formula	symmetry	system	theory	remark	result
m-hafnium oxide	-	defect pair of the hydrogen interstitial and the fluorine interstitial, spin magnetic moments of 1 and 0 μB in charge states -1 and -2, respectively, metastable in charge state -1	r²SCAN + one-dimensional multiphonon theory with HSE06 coupling	one charge is never the lowest (negative U); the pair isn't bound at some charges; from an extrapolated curve; depends on where the coupling is taken; such values missed their lab check badly, and real capture can be far faster	electron capture cross section by direct multiphonon emission at room temperature for the defect in charge state -1 4.1e-19 cm²
α-quartz silica	P3221, no. 154	copper interstitial, net magnetization 0 μB (q = +1), 1 μB (q = 0)	HISS + one-dimensional multiphonon theory with HSE06 coupling	one charge is never the lowest (negative U); one vibration describes it poorly; from an extrapolated curve; near or past the s-wave limit, so it only shows fast capture; such values missed their lab check badly, and real capture can be far faster	electron capture cross section by direct multiphonon emission at room temperature for the defect in charge state +1 2.4e-11 cm²
4H-silicon carbide	-	silicon divacancy, hh configuration (hexagonal Si site + hexagonal Si site), total magnetic moment 6 μB for q = -2 and 5 μB for q = -3, metastable configuration for q = -2	r²SCAN + one-dimensional multiphonon theory with HSE06 coupling	the same atoms are lower as another defect; the spin is unsure; the pair isn't bound at some charges; from an extrapolated curve; other routes probably dominate; such values missed their lab check badly, and real capture can be far faster	direct nonradiative multiphonon hole capture cross section at room temperature, initial charge state -3 6.1e-24 cm²
beta-silicon nitride	-	platinum at the silicon position, net magnetization 1 μB (q = +1), 0 μB (q = 0)	HISS + one-dimensional multiphonon theory with HSE06 coupling	depends on where the coupling is taken; such values missed their lab check badly, and real capture can be far faster	direct nonradiative multiphonon hole capture cross section at room temperature, initial charge state 0 2.6e-16 cm²
diamond cubic silicon	Fd-3m, no. 227	defect pair of the hydrogen interstitial and a substitutional sulfur dopant, net magnetization 0 μB (q = +1), 1 μB (q = 0)	r²SCAN + one-dimensional multiphonon theory with HSE06 coupling	depends on the cell's size; from an extrapolated curve; near or past the s-wave limit, so it only shows fast capture; such values missed their lab check badly, and real capture can be far faster	electron capture cross section by direct multiphonon emission at room temperature for the defect in charge state +1 1.5e-13 cm²
wurtzite gallium nitride	P63mc, no. 186	germanium at the nitrogen position, spin magnetic moments of 3 and 2 μB in charge states +2 and +1, respectively, metastable in charge state +1	HISS + one-dimensional multiphonon theory with HSE06 coupling	such values missed their lab check badly, and real capture can be far faster	direct nonradiative multiphonon hole capture cross section at room temperature, initial charge state +1 4.9e-19 cm²
β-Ga2O3	C2/m	interstitial N, net spin 1 μB at charge +2 and 2 μB at charge +1, in a metastable form at charge +2	r²SCAN + one-dimensional multiphonon theory with HSE06 coupling	the host also self-traps holes; other routes probably dominate; the repulsion is overstated; such values missed their lab check badly, and real capture can be far faster	direct nonradiative multiphonon hole capture cross section at room temperature, initial charge state +1 2.2e-22 cm²
InGaZnO4 (IGZO)	P2/m, no. 10	defect pair of the hydrogen interstitial and an oxygen vacancy, cation-ordered structure, O site coordinated by 1 Ga + 3 In, average distance 2.15 Å, total magnetic moment 0 μB for q = +3 and 1 μB for q = +2, metastable configuration for q = +2	r²SCAN + one-dimensional multiphonon theory with HSE06 coupling	one charge is never the lowest (negative U); the pair isn't bound at some charges; from an extrapolated curve; near or past the s-wave limit, so it only shows fast capture; such values missed their lab check badly, and real capture can be far faster	electron capture cross section by direct multiphonon emission at room temperature for the defect in charge state +3 1.7e-12 cm²